Simulation summary

With r²SCAN+rVV10, we obtain for a free-standing (100) film of 7 cation layers cut from antipolar orthorhombic (Pbca) HfO2 (indexed on a 10.0 × 5.2 × 5.0 Å cell, bare) (remark: not checked against measurements) a ⟨dM–O⟩ for μ_2-O at the higher-E_vac surface of 1.98 Å, a mean Bader charge qB of oxygen with 2 cation neighbours at the face where the vacuum level is higher of -1.23 e, a ⟨dM–O⟩ for μ_4-O at the higher-E_vac surface of 2.21 Å and a mean Bader charge qB of oxygen with 4 cation neighbours at the face where the vacuum level is higher of -1.36 e.
Calculations on a substrate-free Hf0.5Zr0.5O2 film 5 cation layers thick, cut parallel to the (101) plane of the tetragonal P42/nmc crystal (hkl relative to a 3.6 Å × 3.6 Å × 5.2 Å cell, alternating Hf and Zr cation planes, each surface covered with 2 H2O per 45 Å² cell) with r²SCAN+rVV10 (remark: not checked against measurements; it may have no barrier to the lower form; sensitive to the arrangement of H; only metastable) yield a ⟨dM–O⟩ for μ_2-O at the higher-E_vac surface of 2.05 Å, a mean Bader charge qB of oxygen with 2 cation neighbours at the face where the vacuum level is higher of -1.31 e, a ⟨dM–O⟩ for μ_3-O at the higher-E_vac surface of 2.12 Å, a mean Bader charge qB of oxygen with 3 cation neighbours at the face where the vacuum level is higher of -1.32 e, a ⟨dM–O⟩ for μ_4-O at the higher-E_vac surface of 2.23 Å and a mean Bader charge qB of oxygen with 4 cation neighbours at the face where the vacuum level is higher of -1.35 e.
With r²SCAN+rVV10, we obtain for a free-standing (010) slab of monoclinic (P21/c) ZrO2 with 4 cation layers (clean slab) (remark: not checked against measurements; the film left that phase as it relaxed, and what it became depends on the search) a mean bond distance from surface O to its 2 nearest-neighbor cations of 1.99 Å, an average net atomic charge (Bader) of surface oxygen with 2 cation neighbors of -1.24 e, a mean bond distance from surface O to its 4 nearest-neighbor cations of 2.24 Å and an average net atomic charge (Bader) of surface oxygen with 4 cation neighbors of -1.38 e.
With r²SCAN+rVV10, we obtain for an unsupported ultrathin film of rutile-phase TiO2 (P42/mnm) consisting of 6 cation planes parallel to (100) (clean slab) (remark: not checked against measurements) a mean bond distance from surface O to its 2 nearest-neighbor cations of 1.84 Å, an average net atomic charge (Bader) of surface oxygen with 2 cation neighbors of -1.06 e, a mean bond distance from surface O to its 3 nearest-neighbor cations of 1.99 Å and an average net atomic charge (Bader) of surface oxygen with 3 cation neighbors of -1.20 e.
Calculations on a free-standing (001) film of 7 cation layers cut from rutile (P42/mnm) GeO2 (bare) with r²SCAN+rVV10 (remark: not checked against measurements) yield a mean bond distance from surface O to its 2 nearest-neighbor cations of 1.88 Å and an average net atomic charge (Bader) of surface oxygen with 2 cation neighbors of -1.17 e.
Calculations on an unsupported ultrathin film of rutile-phase SnO2 (P42/mnm) consisting of 4 cation planes parallel to (110) (εxx = εyy = -2%, clean slab) with r²SCAN+rVV10 (remark: not checked against measurements) yield a mean bond distance from surface O to its 2 nearest-neighbor cations of 1.97 Å, an average net atomic charge (Bader) of surface oxygen with 2 cation neighbors of -1.21 e, a mean bond distance from surface O to its 3 nearest-neighbor cations of 2.04 Å and an average net atomic charge (Bader) of surface oxygen with 3 cation neighbors of -1.27 e.